First-principles data

PBEsol on HSE06 geometries predicts that the molybdenum interstitial (Mo_{i}) in 4H-SiC (4H polytype, charge +1, spin 1/2, about C3v symmetry, nucleus: Mo with 6 Si at 2.19 to 2.57 Å and 6 C at 2.19 to 2.31 Å, part of the defect and with the most spin) (remark: transition-metal guests' couplings missed their lab check; the orbital term is left out, and may be large) has an A_iso(⁹⁵Mo) of 36.3 MHz and an anisotropic ⁹⁵Mo hyperfine constant b (A∥ = a + 2b) of -17.7 MHz.